formula; space group; functional; volume [Å³/atom]
Bi2Zn2Sb4Te4Se2S5; P-3m1; r2SCAN+rVV10; 27.3